Compound & Symmetry & System & Method & Remark & Result \\
\hline
MeOH adsorbed on α-cristobalite SiO2(101) with 4.9 NH2 per nm² & - & molecular adsorption, coverage 0.61 nm⁻² & r²SCAN+rVV10 & the surface is metastable, as it has a lower form & shortest H-bond distance r(H···N), adsorbate O-H donor 1.94 Å; largest-magnitude change in O-H bond length on adsorption (signed) 0.018 Å; largest-magnitude change in C-H bond length on adsorption (signed) 0.004 Å; largest-magnitude change in C-O bond length on adsorption (signed) -0.002 Å \\
a-HfO$_2$ with OH coverage of 6.7 nm⁻² & - & surface Hf atom (bonded to 6 O, and to O of the adsorbate; 3.0 Å below the adsorbate-free surface's top heavy atom) beside intact adsorbed SiMe3(OH), adsorbed at an areal density of 0.84/nm² & PBEsol ΔSCF on r²SCAN+rVV10 geometries & its lab check passed, but had no case like this; one small patch, and a learned potential made the glass; less sure for a transition metal in a compound & E$_B$(Hf 4f7/2) − E$_B$(substrate Hf 4f7/2) 0.40 eV \\
2H-MoTe2 & P63/mmc & interstitial Ti & DD-RSH-CAM & a lower state may be missing; this method missed its lab check on levels & zero-phonon line for hole capture in charge state -1 0.77 eV; Franck-Condon shift d$_{FC}$ for capture of a hole by a center of charge -1 0.40 eV; photoluminescence peak energy for radiative recombination of a valence-band hole with the defect in charge state -1 0.37 eV; spectral width of the emission at T = 300 K (h⁺ capture, initial q = -1) 0.34 eV \\
amorphous InZnO_x (In/Zn = 1/2) & - & In atom (bonded to 6 O; to 5 O without the defect; 2.49 Å from the defect) at interstitial H (charge +1; as a hydroxyl; nearest metals In at 2.5 Å, In at 2.5 Å, In at 2.6 Å, In at 2.7 Å and In at 3.5 Å) & LAK on r²SCAN geometries & such values missed their lab check, which had only other elements; a learned potential made the glass; includes a lasting rearrangement of the glass & indium-115 quadrupolar coupling C_Q -182 MHz \\
proton-transfer transition state of the gas-phase ligand exchange TaI$_5$ + CH$_3$CH(CH$_3$)OH → Ta(CH$_3$CH(CH$_3$)O)I4 + HI & - & singlet PES & ωB97X-D3(BJ) & - & magnitude of the imaginary vibrational frequency 903 cm^-1; total Hirshfeld charge of the reactant 1 fragment -0.04 e \\
HCOOH adsorbate on Ir(111) with a preadsorbed Me-amd density of 2.5 nm⁻² & - & 1.61 nm² cell, Me-amd: N,N'-dimethylacetamidinate & RPBE//rev-vdW-DF2 & the same calculation in rev-vdW-DF2 missed its lab check on clean surfaces & E$_{ads}$ (negative if bound) -0.34 eV \\
TS1 for aqueous HF cleavage of the Sn-N bond in SnF$_3$-NHSn(OH)$_3$, a cluster for the oxidised Sn nitride surface & - & 3 further explicit waters, etchant at 1 mol/L, a path on which the metal first binds the new group; at this point: Sn-F forms and 2 H transfers & B3LYP-D4/C-PCM & - & Sn–N distance to the leaving group 2.158 Å; magnitude of the imaginary vibrational frequency 59 cm^-1; r(Sn–F, forming) 3.316 Å; bond angle between the attacking and departing groups 86 degrees \\
reaction Ti(cyclo[CCHCHCHCHCH])(C6H6)* → Ti(C6H6)* + cyclo[CCHCHCHCHCH]* on Si/Ti-terminated C54-TiSi2(131) (axes a < b < c) & - & - & rev-vdW-DF2 & - & r(Ti···C) of the scissile bond in the transition structure 3.13 Å; magnitude of the imaginary frequency at the transition state in the rigid-slab approximation 114 cm^-1; q$_{Bader}$(ads) at the TS -0.20 e; ZPE correction to E$_a$,fwd -0.03 eV \\
the reaction Hf(NH2)Br3* → HfBr3* + NH2* on Hf/N-terminated HfN(100) & - & - & harmonic transition-state theory on optB88-vdW//rev-vdW-DF2 & the same calculation in rev-vdW-DF2 missed its lab check on barriers & lg(k$_{fwd}$/s⁻¹) at 200 °C -2.6; lg(k$_{fwd}$/s⁻¹) at 300 °C 0.1; lg(k$_{fwd}$/s⁻¹) at 400 °C 2.1; log10 of the reverse rate constant in s⁻¹ at 300 °C, per site at unit coverages 11.5 \\
CHOH adsorbed on Ru(0001) precovered with 2.0 CH2CHCHCH2 per nm² & - & 1.02 nm² cell & RPBE//rev-vdW-DF2 & the same calculation in rev-vdW-DF2 missed its lab check on clean surfaces; an adsorbed state may be short-lived & ΔE$_{form}$ with CH$_4$, H$_2$O and H$_2$ gases as the energy reference 2.24 eV; weakening of adsorption relative to the clean surface (positive if weaker) 0.27 eV \\
F-covered amorphous Al$_2$O$_3$ (7.2 F atoms/nm²) & - & ligand transfer F* + Ga(NMe2)3 → NMe2* + GaF(NMe2)2, which hands NMe2 to a top Al atom (originally bonded to 2 O and 2 F), A = 1.11 nm² per surface cell & transition-state theory on r²SCAN+rVV10 & this method missed its lab check on barriers; a higher saddle may lie on the way; one patch of a glass that a learned potential made; the products lie above the transition state; the surface is metastable, as it has a lower form & log10 of the unimolecular rate constant in s⁻¹ at 150 °C, adsorbed state to transition state -1.8; log10 of the unimolecular rate constant in s⁻¹ at 250 °C, adsorbed state to transition state 0.7; log10 of the unimolecular rate constant in s⁻¹ at 350 °C, adsorbed state to transition state 2.4 \\
abstraction SiH(CH$_3$)$_3$(g) + NH$_2$(g) → Si(CH$_3$)$_3$(g) + NH$_3$(g) & - & - & ωB97M-V//ωB97X-D3(BJ) & - & 298 K reaction enthalpy -47.3 kJ mol⁻¹; ΔG$_{rxn}$ (100 °C, 1 bar) -48.6 kJ mol⁻¹; ΔG$_{rxn}$ (200 °C, 1 bar) -48.7 kJ mol⁻¹; ΔG$_{rxn}$ (300 °C, 1 bar) -48.8 kJ mol⁻¹; ΔG$_{rxn}$ (400 °C, 1 bar) -48.7 kJ mol⁻¹ \\
a shorted capacitor of tetragonal (P4mm) PbTiO3 (001) between VN(001) electrodes & - & 16 cation planes thick, ending in TiO2 below and PbO above, rock-salt VN strained to fit the film, abrupt single-domain model, polarized toward the top interface & r²SCAN+rVV10 & the same calculation in HSE06 missed its lab check; the electrode is strained by up to 5.3%; sensitive to spin; carriers spilled into the film in r2SCAN+rVV10, so barriers and fields reflect a pinned band edge, not the interface; electrons in the film probably pin an interface's barrier & Φ$_n$ (P pointing away from the interface) 0.04 eV; φ$_{Bn}$ at the interface where P points from the film into the electrode -0.11 eV; hole barrier height for polarization directed away from the interface 1.99 eV; p-type Schottky barrier with polarisation pointing towards the interface 2.15 eV \\
the gas-phase dissociative electron attachment e⁻ + PCl2(hmds) → PCl(hmds)⁻ + Cl & - & hmds: bis(trimethylsilyl)amido & PBE0-D3(BJ)//ωB97X-D3(BJ) & not checked against measurements & thermochemical threshold at 0 K 2.12 eV \\
AlH$_2$I on the Al-terminated (110) surface of D0₂₃ ZrAl$_3$ & - & - & detailed balance with unit sticking on RPBE//rev-vdW-DF2 & the same calculation in rev-vdW-DF2 missed its lab check on binding energies & log10(k$_{des}$/s⁻¹) at 200 °C -0.7; log10(k$_{des}$/s⁻¹) at 300 °C 2.4; log10(k$_{des}$/s⁻¹) at 400 °C 4.6 \\
Si(100)-(2×1), with one Br on each dimer atom & - & reacted InMe3 (split into C2H6BrIn (with Br from the slab, with no bond to the surface) and CH3 (on Si)), coverage 0.85 per nm² & r²SCAN on r²SCAN+rVV10 geometries & other products may be lower & change in vacuum level on adsorption (after minus before) 0.11 eV \\
reconstructed bare β-Si$_3$N$_4$(0001) & - & one impact of a neutral 25 eV Ar atom, at normal incidence, lateral offsets 1.78 Å from N (0.8 Å down from the top) and 0.46 Å from Si (1.9 Å down from the top), surface at 0 K & r²SCAN molecular dynamics & one trajectory, not a mean & E$_{kin}$ of the remaining atoms at the final time step (208 fs) 5.68 eV; final ΔE$_{pot}$ (t = 208 fs) 4.66 eV; energy extracted by the damping forces emulating the rest of the solid over the whole 208 fs run 10.60 eV \\
wurtzite aluminium nitride & - & B-for-Al substitution paired with an O-for-N substitution (BAl–ON), charge 0, spin 1/2, about Cs symmetry, nucleus: Al with 4 N at 1.87 to 1.90 Å, 4.82 Å from the atom with the most spin, mean of 2 alike & DD-PBE0 on HSE06 geometries & - & ²⁷Al quadrupolar coupling constant 2.26 MHz; spin density integrated over the atom's Voronoi cell 0.005 electrons \\
SiO$_2$ on InGaZnO$_4$ (both amorphous) & - & In atom (bonded to 3 O at 2.03 to 2.18 Å and 1 In at 2.75 Å; 2.9 Å from the defect's centre; 1.1 Å into the amorphous InGaZnO4 from the interface) at an O vacancy with added H (charge +1; 1.3 Å into the amorphous SiO2 from the interface) in a stack & PBEsol ΔSCF on HSE06 geometries & atoms' shifts narrowly missed their lab check; one small model of the interface; includes a wider rearrangement of the stack; atoms move off their sites; the passivant doesn't stay bonded at the defect; a lower structure may be missing & In 3d core-electron binding energy shift (ΔCEBE), zeroed at the interior average of the amorphous InGaZnO$_4$ film without the defect 0.67 eV; initial-state contribution to the In 3d core-level shift relative to the mean line position inside defect-free amorphous InGaZnO$_4$ 0.97 eV; final-state term in ΔE$_B$(In 3d), taking the interior mean of the defect-free amorphous InGaZnO$_4$ as zero -0.30 eV \\
amorphous In-Ga-Zn-O (In:Ga:Zn = 3:1:1) & - & O atom (bonded to 2 In and 2 Zn; 3.26 Å from the defect) at an O vacancy holding one H (charge +1; as H on metal; the missing O was bonded to 2 In, 1 Ga and 1 Zn; nearest metals Ga at 1.8 Å, Zn at 2.3 Å, In at 2.6 Å, In at 2.9 Å and In at 3.1 Å) & r2SCAN & such values missed their lab check; a learned potential made the glass & ¹⁷O quadrupolar coupling constant C_Q 2.27 MHz; asymmetry parameter η of the electric field gradient tensor 0.21 \\
bare monoclinic ZrO2(-111) & - & ligand transfer O* + TiF4 → O-TiF3* + F*, which hands F to a top Zr atom (originally bonded to 6 O), 1.33 nm² cell & r²SCAN+rVV10 & - & new F–Zr bond length in the product 1.93 Å; new Ti–O bond length in the product 2.12 Å \\
am-In$_2$O$_3$ & - & In atom (bonded to 6 O; 3.79 Å from the defect) at an O vacancy holding one H (charge +1; as H on metal; the missing O was bonded to 4 In; nearest metals In at 2.1 Å, In at 2.1 Å, In at 2.4 Å, In at 2.5 Å and In at 3.5 Å) & HSE06 on r²SCAN geometries & such values missed their lab check, which had only other elements; a learned potential made the glass & indium-115 quadrupolar coupling C_Q 180 MHz \\
Mg and Hf co-doped wurtzite Al$_{0.75}$Sc$_{0.25}$N (4.17% and 4.17% of cation sites, respectively) & - & zero external stress, single Al$_{32}$Sc$_{12}$Hf$_2$Mg$_2$N$_{48}$ SQS cell, concerted ferroelectric switching via layered hexagonal geometry & r2SCAN & the same calculation in r2SCAN+rVV10 missed its lab check; real films switch at far lower fields & ideal coercive field from the steepest point of the switching energy profile, forward 14.3 MV/cm; backward intrinsic coercive field (maximum-slope estimate from the switching path) 12.8 MV/cm \\
CuAu-I ordered In$_{0.5}$Ga$_{0.5}$As & #115 & Be-for-Ga substitution paired with a Te-for-As substitution (BeGa–TeAs), In and Ga in alternate (001) planes (the real alloy is mostly random), charge 0, atom: In with 3 As at 2.60 to 2.61 Å and 1 Te at 2.84 Å, 2.8 Å from the defect & r²SCAN ΔSCF & such values missed their lab check, which had only other elements; one k-point can split like atoms by about 0.3 eV & E$_B$(In 3d) − E$_B$(In 3d, perfect crystal) 0.21 eV; initial-state contribution to the In 3d core-level shift relative to the perfect crystal 0.21 eV; final-state relaxation contribution to the In 3d BE shift from the perfect-lattice value 0.00 eV \\
adsorbate-free Mo(110) & - & O atom (bonded to C and Si) of intact adsorbed SiPh(OMe)3, adsorbed at an areal density of 0.65/nm² & r²SCAN on r²SCAN+rVV10 geometries & the hole is probably overscreened in this small cell; a charge-transfer final state, so the main line may lie higher & Bader charge on core-ionised O, counting the hole's positive charge -0.81 e; adsorbate's uptake of Bader electrons in response to core ionisation (overstates the charge transfer) 0.64 \\
gallium monoarsenide & #216 & lithium interstitial at the Ga-core Lomer edge dislocation, Burgers vector 1/2⟨110⟩, line along ⟨110⟩, glide plane (001), core structure: 5/7 ring, one defect per 16.0 Å of line & HSE06 on r²SCAN geometries & the same calculation in r2SCAN missed its lab check in Si; includes the potential of a charged line, which depends on the cell; the crystal between the cell's cores is strongly sheared & defect–dislocation binding energy for q = +1, positive for attraction 0.65 eV \\
a Si dangling bond (backed by three C) near the interface of SiO2 on the polar faces of 4H-SiC & - & 0.8 Å into the 4H-SiC from interface 1, the Si face, (0001), of 4H-SiC against SiO2, total charge 0, reaction: Si-H + H′2 → Si-H′ + HH′ & HSE06 & one path at one site in one model; an end point may not be fully relaxed; the reactants have a lower arrangement; this method missed its lab check & forward energy barrier 2.70 eV \\
freestanding Hf$_{0.5}$Zr$_{0.5}$O$_2$ membrane with (001) faces and 2 cation layers, derived from the monoclinic P21/c polymorph & - & interleaved Hf and Zr planes, each face modified by 2 replacement(s) of one O with 2 F per 27 Å² cell & PBEsol on r²SCAN+rVV10 geometries & not checked against measurements; the bare film is only metastable & reaction energy ΔE$_r$ of the pristine film with HF, releasing H$_2$O, per O replaced by 2 F (negative if favourable) -2.271 eV \\
diffusion of the pair of substitutional Pd and a vacancy on Ni sites along the Σ5 (310)[001] symmetric tilt grain boundary in CsCl-type NiAl & - & - & PBEsol & not checked against measurements; a path might leave an antisite behind; a lower path may exist & ΔE$_m$ ([1-30]) 3.29 eV; lowest-direction migration energy relative to bulk -0.71 eV; migration barrier in the easiest direction minus the bulk's, plus the segregation energy -1.48 eV \\
monoclinic (P21/c) Hf0.5Zr0.5O2 with Al on 6.25% of the cation sites and H on 3.12% of the anion sites & - & stress-free, one quasi-random Hf15Zr15Al2O62H2 cell & PBEsol & not checked against measurements & shortest axis of the pseudocubic unit cell 5.114 Å; intermediate-length cell edge in the pseudocubic setting 5.156 Å; max(a$_{pc}$, b$_{pc}$, c$_{pc}$) 5.268 Å \\
carbon & #227 & W replacing C at the 90° Lomer dislocation, Burgers vector 1/2⟨110⟩, line along ⟨110⟩, glide plane (001), core structure: 5/7 ring, one defect per 10.1 Å of line & r2SCAN & not checked against measurements; the crystal between the cell's cores is strongly sheared & Fermi level above the bulk VBM at which the defect at the core changes between charge states +1 and 0 0.94 eV; Fermi level above the bulk VBM at which the defect at the core changes between charge states 0 and -1 2.29 eV; Fermi level above the bulk VBM at which the defect at the core changes between charge states -1 and -2 3.13 eV; ε(+1/0) − E$_{VBM}$ in the bulk 0.77 eV; ε(0/-1) − E$_{VBM}$ in the bulk 3.72 eV \\
wurtzite gallium mononitride & #186 & interstitial W atom (W$_{i}$), charge +1, spin 1/2, about Cs symmetry, nucleus: Ga with 2 N at 1.87 to 1.89 Å and 1 W at 2.34 Å, 2.34 Å from the atom with the most spin, mean of 2 alike & HSE06 & - & e²qQ/h for ⁶⁹Ga 99.6 MHz; η$_Q$ 0.10; spin density integrated over the atom's Voronoi cell 0.044 electrons; s-projected spin magnetization within the atom's PAW sphere 0.005 electrons; local p-channel spin population (PAW-sphere projection) 0.014 electrons; integrated d spin density inside the atomic PAW sphere 0.010 electrons \\